Calculations on Pb on Hf's site in monoclinic HfO2 [P21/c] (charge +1, spin 1/2, about C1 symmetry, nucleus: O with 3 Hf at 2.04 to 2.16 Å, 2.72 Å from the atom with the most spin) with PBEsol on HSE06 geometries yield a Fermi contact hyperfine coupling a_iso of ¹⁷O of -6.71 MHz, a ¹⁷O anisotropic hfi parameter (A∥ − a)/2 of -14.6 MHz, a ¹⁷O nuclear quadrupole coupling e²Qq/h of -1.42 MHz and a spin density integrated over the atom's Voronoi cell of 0.095 electrons.